DFT results

With DFT-HSE06, we obtain for a complex of substitutional boron and a carbon self-interstitial in C (carbon) [No. 227] (lowest-energy configuration for each charge state) (remark: the spin is unsure) a lowest principal value of the elastic dipole (positive if it expands the crystal) (charge -1, Fermi level at the valence band top) of 21.2 eV, a middle principal value of the elastic dipole (positive if it expands the crystal) (charge -1, Fermi level at the valence band top) of 21.9 eV and a highest principal value of the elastic dipole (positive if it expands the crystal) (charge -1, Fermi level at the valence band top) of 65.8 eV. Calculations on a substitutional selenium impurity at the antimony site in Al₂SbAs [No. 115] (alloy with ordered site occupancies) with DFT-HSE06 (remark: this method missed its lab check) yield a highest stable charge of 1 e and a lowest stable charge of 0.00 e. Calculations on a shorted capacitor of tetragonal (P4mm) PbZr0.5Ti0.5O3 (001) between TiC(001) electrodes (17 cation planes thick, ending in PbO, ordered alloy, rock-salt TiC strained to fit the film, abrupt single-domain model, planes counted from the interface that the polarization points away from) with r²SCAN+rVV10 (remark: not checked against measurements; the electrode is strained by up to 7.7%) yield an out-of-plane polar cation-anion offset in cation plane 13 of 0.41 Å, an out-of-plane polar cation-anion offset in cation plane 14 of 0.31 Å, an out-of-plane polar cation-anion offset in cation plane 15 of 0.39 Å, an out-of-plane polar cation-anion offset in cation plane 16 of 0.32 Å and an out-of-plane polar cation-anion offset in cation plane 17 of 0.27 Å. With DFT-HSE06, we obtain for a substitutional rhodium impurity at the zinc site in ZnSe (zinc(II) selenide) a distance from the Rh atom to its nearest neighbour, Se (charge +1) of 2.41 Å, a displacement of the Rh atom from the lattice site (charge +1) of 0.03 Å, a distance from the Rh atom to its nearest neighbour, Se (charge 0) of 2.49 Å, a displacement of the Rh atom from the lattice site (charge 0) of 0.04 Å, a distance from the Rh atom to its nearest neighbour, Se (charge -1) of 2.45 Å and a displacement of the Rh atom from the lattice site (charge -1) of 0.29 Å. Calculations on a substitutional cadmium impurity at the aluminum site in InAl₃As₄ [No. 215] (alloy with ordered site occupancies) with DD-RSH-CAM (remark: may be too deep; this method missed its lab check) yield a transition level above valence band (0/-1) of 0.39 eV and a transition level below conduction band (0/-1) of 1.86 eV. With rev-vdW-DF2, we obtain for the reaction SiH3CH3* → CH3* + SiH3* on Si-terminated NbSi2(10-12) precovered with 7.8 CH3 per nm² (surface cell area 1.53 nm²) (remark: this method missed its lab check on clean surfaces' barriers; the barrier may be far too high, as the path may not begin at the reactant's lowest pose; the surface itself rearranges; the layer rearranges into a higher form than its reference, and a lower one may exist; may include a further rebuilding of the surface; only an estimate, as no saddle converged) an energy of the transition state relative to the gas-phase reactant of 1.20 eV. With LAK on r²SCAN geometries, we obtain for an O atom (bonded to 1 In, 1 Ga and 2 Zn; 3.15 Å from the defect) at interstitial H (charge -1; as H on metal; nearest metals In at 1.9 Å, In at 2.5 Å, In at 2.5 Å, Zn at 2.5 Å and Ga at 2.7 Å) in amorphous mixed oxide of indium, gallium and zinc in the atomic proportions 2:1:3 (remark: such values missed their lab check; a learned potential made the glass; usually not the lowest form at this charge) a quadrupole coupling C_Q of ¹⁷O of -2.11 MHz. With transition-state theory with Eckart tunneling on ωB97M-V//ωB97X-D3(BJ), we obtain for the gas-phase protolysis Nb((CH3)3CN)(N(CH3)2)3 + CH3CH(CH3)OH → Nb(CH3CH(CH3)O)((CH3)3CN)(N(CH3)2)2 + HN(CH3)2 (remark: this method missed its lab check on rates; overstated, as the saddle lies below the reactants) a log10 of the reaction probability per collision (100 °C, high-pressure limit) of -3.2, a log10 of the reaction probability per collision (200 °C, high-pressure limit) of -4.0, a log10 of the reaction probability per collision (300 °C, high-pressure limit) of -4.5 and a log10 of the reaction probability per collision (400 °C, high-pressure limit) of -4.8. Calculations on the Ag_4 cluster on α-cristobalite SiO₂(101) (2.4 OSiMe3/nm², 2.4 OH/nm²) (lowest-energy non-flat-lying structure) with r²SCAN+rVV10 (remark: may include a change of the surface itself; an atom lies within the surface) yield a shortest Ag-Ag distance within the cluster of 2.61 Å, a shortest distance to a surface H atom of 2.34 Å, a net Bader charge on the cluster of 0.17 e, a net Hirshfeld spin moment on the cluster of 0.0 μB and an adhesion energy against the free cluster frozen in this shape (positive if bound) of 1.80 eV. With optB88-vdW//rev-vdW-DF2, we obtain for the reaction iPr-amd* → CH3CH(CH3)NCCH3* + CH3CH(CH3)N* on Ni/Si-terminated NiSi(010) (axes b < a < c) (iPr-amd: N,N'-diisopropylacetamidinate) (remark: not checked against measurements) a reaction energy (each species adsorbed separately) of -0.82 eV. Calculations on a surface Al atom (bonded to 6 Al, and to 2 O of the adsorbate; 0.2 Å above the adsorbate-free surface's top heavy atom) beside reacted RuO4 (split into O3Ru (on Al) and O (on Al)) on clean (111) surface of aluminum (coverage = 0.91/nm2) with RPBE ΔSCF on r²SCAN+rVV10 geometries (remark: its lab check passed, but had no case like this; other products may be lower) yield a core-level Al 2p3/2 binding energy (from the Fermi level, calibrated to one measured line) of 73.49 eV and a core-level Al 2p3/2 binding-energy shift (relative to the substrate's own line) of 0.85 eV. Calculations on the ligand transfer F* + Al(CH3)3 → CH3* + AlF(CH3)2, which hands CH3 to a top In atom (originally bonded to 3 O and 3 F; already with 1 CH3 in place of as many F) on fluorine-terminated bixbyite-type In₂O₃(111) with a F surface density of 3.4 nm⁻² (1.78 nm² surface cell) with rev-vdW-DF2//r²SCAN+rVV10 (remark: not checked against measurements; other bonds change too) yield a reaction energy (from the separated reactants to the separated products) of -0.29 eV, a reaction energy (from the separated reactants to the adsorbed products, before desorption) of -2.37 eV and a desorption energy of the gaseous product of 2.08 eV. With r²SCAN ΔSCF on r²SCAN+rVV10 geometries, we obtain for a C atom (bonded to N and 3 C; C-N 1.48 Å, C-C 1.52 to 1.53 Å) of intact adsorbed SiH2(NHtBu)2 on clean Si(100)-p(2×2) with buckled dimers (coverage = 0.42/nm2) (remark: its lab check passed, but had no case like this; at best metastable, as a reacted form is lower) a core-level C 1s binding energy (from the vacuum level of the adsorbate-free surface, calibrated to one measured line) of 291.38 eV. With HSE06 on r²SCAN+rVV10 geometries, we obtain for tetragonal (P42/nmc) HfO2 with La on 6.25% of the cation sites and compensating vacancies on 1.56% of the O sites (clamped to the polar phase's (111) plane at 0% biaxial strain, in its own lowest orientation, one quasi-random Hf30La2O63 cell) (remark: not checked against measurements; the tetragonal cell is distorted, and is tetragonal only on average) a highest filled level relative to the polar Pca21 film's (aligned at the anions) of 0.01 eV and a lowest empty level relative to the polar Pca21 film's (aligned at the anions) of 0.75 eV. With DFT-r2SCAN, we obtain for a Zn atom (bonded to 4 O; 3.89 Å from the defect) at interstitial H (charge -1; as H on metal; nearest metals Zn at 1.8 Å, In at 1.9 Å, In at 2.3 Å, Zn at 2.8 Å and Zn at 3.2 Å) in amorphous In-Zn oxide (In:Zn = 1:2) (remark: not checked against measurements; a learned potential made the glass; usually not the lowest form at this charge; includes a lasting rearrangement of the glass; without the cell's charged background, about 0.2 eV higher per unit of positive charge; with the core hole its sign may differ) an initial-state Zn 1s binding-energy shift (relative to its element's mean in the defect-free film) of 0.00 eV and an initial-state Zn 1s binding-energy shift (relative to the same atom without the defect) of -0.03 eV. Calculations on InP (F-43m) at a substitutional N doping level of 6.1×10²⁰ cm⁻³ (P-site dopant fraction x = 3.12%) (periodic dopant array, charge state q = 0, cell fixed to the undoped r2SCAN+rVV10 lattice, no SOC) with DFT-r2SCAN (remark: not checked against measurements) yield a calculated band gap of the undoped host of 1.083 eV and a calculated gap between the doped cell's filled and empty bands (at the sampled k-points) of 0.708 eV. With HSE06 on r²SCAN geometries, we obtain for an O atom (bonded to 3 In and 1 Ga; 2.88 Å from the defect) at interstitial H (charge +1; as a hydroxyl; nearest metals Ga at 2.4 Å, In at 2.5 Å, Ga at 2.5 Å, Ga at 2.8 Å and Ga at 3.0 Å) in amorphous mixed oxide of indium, gallium and zinc in the atomic proportions 2:3:1 (remark: such values missed their lab check; a learned potential made the glass; includes a lasting rearrangement of the glass) a quadrupole coupling C_Q of ¹⁷O of -3.09 MHz. With r²SCAN+rVV10, we obtain for a bilayer of boron phosphide on WSSe (Se-W-S from the bottom) in AbA Ab stacking (site order bottom to top, uppercase = anion, coherently strained layers) (remark: not checked against measurements) an energy relative to AbA Bc stacking of 45.56 meV per unit cell, an interlayer spacing between the facing atomic planes of 3.711 Å and an electrostatic potential step (vacuum above minus below) of -665.5 mV. With r²SCAN on HSE06 geometries, we obtain for a complex of a substitutional carbon impurity at the oxygen site and a substitutional zinc impurity at the gallium site in monoclinic gallium(III) oxide (charge 0, spin 1/2, on the Ga site with 4 O at a mean 1.84 Å and the O site with 3 Ga at a mean 1.87 Å, about C1 symmetry, nucleus: Ga with 4 O at 1.80 to 2.00 Å, 2.8 Å from the atom with the most spin) (remark: the isotropic part lacks core polarization; in a test radical the isotropic part was over 25% off the all-electron value) an isotropic ⁶⁹Ga hyperfine coupling a of 95.2 MHz and an axial ⁶⁹Ga hyperfine coupling b (A∥ = a + 2b) of 6.32 MHz. Calculations on an intermediate of the gas-phase silylation Rh(acac)(cod) + SiHCl3 → Rh(SiCl3)(cod) + Hacac (singlet, whose only reacting bonds are the old Rh-O and the new Rh-Si; Hacac: acetylacetone (enol), acac: acetylacetonate, cod: 1,5-cyclooctadiene) with ωB97M-V//ωB97X-D3(BJ) (remark: not checked against measurements) yield an enthalpy at 298 K relative to the separated reactants of -17.8 kJ/mol. Calculations on a complex of a substitutional aluminum impurity at the germanium site and a substitutional silicon impurity at the germanium site in tetragonal germania (charge 0, spin 1/2, about Cs symmetry, nucleus: O with 1 Si at 1.78 Å and 2 Ge at 1.90 to 1.95 Å, 2.54 Å from the atom with the most spin, mean of 2 alike) with DD-PBE0 on HSE06 geometries yield an isotropic ¹⁷O hyperfine coupling a of -3.53 MHz, an axial ¹⁷O hyperfine coupling b (A∥ = a + 2b) of -5.76 MHz, a quadrupole coupling eQVzz/h of ¹⁷O of 6.93 MHz and a net spin on the atom (in its Voronoi cell) of 0.029 electrons. With HISS, we obtain for a substitutional sodium impurity at the indium site in InP (indium(III) phosphide) (net spin moment: 1 μB for charge -1, 0 μB for charge -2) (remark: from an extrapolated curve; such barriers missed their lab check, and real ones can be far lower) a Marcus capture barrier (electron capture at charge -1) of 0.29 eV, a classical capture barrier from the configuration-coordinate curves (hole capture at charge -2) of 0.11 eV and a Marcus capture barrier (hole capture at charge -2) of 0.08 eV. Calculations on substitutional nitrogen (N_O) near the interface in an amorphous Al₂O₃-on-InGaZnO₄ stack, both layers amorphous (a-InGaZnO₄ side of interface 1, d = 2.5 Å) with HISS (remark: one site in one model; shallow levels aren't counted; includes a wider rearrangement of the stack; a more oxidized form may be more stable) yield a stable charge with the Fermi level at the VBM of amorphous InGaZnO4 of 5 e. With DFT-r2SCAN, we obtain for a Zn atom (bonded to 4 O; 2.50 Å from the defect) at interstitial H (charge -1; as a hydroxyl; nearest metals Zn at 2.5 Å, Zn at 2.5 Å, Zn at 2.5 Å, Zn at 2.8 Å and Ga at 3.2 Å) in amorphous mixed oxide of indium, gallium and zinc in the atomic proportions 1:1:4 (remark: not checked against measurements; a learned potential made the glass; it may ionize in a larger cell; metals trap two of the electrons, and in HSE06 such forms are almost never as stable as charge +1; without the cell's charged background, about 0.2 eV higher per unit of positive charge; with the core hole its sign may differ) an initial-state Zn 1s binding-energy shift (relative to its element's mean in the defect-free film) of -0.12 eV and an initial-state Zn 1s binding-energy shift (relative to the same atom without the defect) of 0.29 eV. With LAK on r²SCAN geometries, we obtain for an O atom (bonded to 1 In and 2 Ga; 3.40 Å from the defect) at an O vacancy holding one H (charge -1; as H on metal; the missing O was bonded to 2 In and 1 Ga; nearest metals In at 1.9 Å, In at 1.9 Å, Ga at 1.9 Å, In at 3.3 Å and Ga at 3.5 Å) in amorphous In-Ga oxide (In:Ga = 1:2) (remark: such values missed their lab check; a learned potential made the glass; metals trap two of the electrons, and in HSE06 such forms are almost never as stable as charge +1) a quadrupole coupling C_Q of ¹⁷O of 5.46 MHz. With HSE06 on r²SCAN geometries, we obtain for an O atom (bonded to 2 In and 1 Ga; 2.61 Å from the defect) at an O vacancy holding one H (charge -1; as H on metal; the missing O was bonded to 4 In; nearest metals In at 1.8 Å, In at 1.9 Å, In at 2.1 Å, In at 2.8 Å and Ga at 3.7 Å) in amorphous mixed oxide of indium, gallium and zinc in the atomic proportions 5:1:3 (remark: such values missed their lab check; a learned potential made the glass; it may ionize in a larger cell; metals trap two of the electrons, and in HSE06 such forms are almost never as stable as charge +1) a quadrupole coupling C_Q of ¹⁷O of 5.91 MHz. With PBE0-D3(BJ)//ωB97X-D3(BJ), we obtain for the gas-phase dissociation BMe2(CH2Ph) → BMe2 + CH2Ph (remark: not checked against measurements) a bond dissociation energy at 0 K of 3.74 eV. With r²SCAN+rVV10//rev-vdW-DF2, we obtain for cyclo[CCCH₂CH₂CCHCH₂CH₂](ads) + O(ads) → cyclo[CCCH₂CH₂CCCH₂CH₂](ads) + OH(ads) on Ir(100) (remark: not checked against measurements) a reaction energy (each species adsorbed separately) of -0.54 eV. Calculations on Fe_6 cluster on 1L-MoTe₂ (most favorable adsorption geometry found, cluster unreacted with the surface) with HSE06+D3(BJ)//r²SCAN+rVV10 (remark: the same calculation in r2SCAN+rVV10 missed its lab check; a larger cell may hold a lower, longer shape; rests on an intact structure that is metastable against reacting with the surface; the flat form isn't level) yield an energy to split into adsorbed clusters of 4 and 2 atoms of 1.46 eV. Calculations on a complex of a substitutional aluminum impurity at the silicon site and a substitutional chlorine impurity at the carbon site in 4H-silicon carbide [No. 186] (4H polytype, charge -1, spin 1/2, on the hexagonal site of C and the quasi-cubic site of Si, about C1 symmetry, nucleus: C with 4 Si at 1.83 to 1.90 Å, 1.83 Å from the atom with the most spin) with DFT-HSE06 yield an isotropic ¹³C hyperfine coupling a of 26.5 MHz, an axial ¹³C hyperfine coupling b (A∥ = a + 2b) of 2.23 MHz, a net spin on the atom (in its Voronoi cell) of 0.033 electrons, a net s spin on the atom (in its PAW sphere) of 0.004 electrons and a net p spin on the atom (in its PAW sphere) of 0.006 electrons. Calculations on R3m InGaZnO₄ with Zr substituted for 4% of the In atoms (4.9×10²⁰ cm⁻³) (Ga and Zn on separate crystal planes, periodically arranged neutral dopants, cell fixed to the undoped r2SCAN one, spin-orbit interaction omitted) with LAK on r²SCAN geometries (remark: not checked against measurements) yield a number of free electrons per dopant of 1. Calculations on an antiparallel bilayer of GaSe-type AlS on PtS2 sliding from AbC AccA to AbC BaaB stacking (sites lettered from the bottom, anions in capitals, strained to a common lattice) with DFT (LDA) (remark: not checked against measurements) yield a peak interlayer shear stress (out of AbC AccA stacking) of 484 MPa.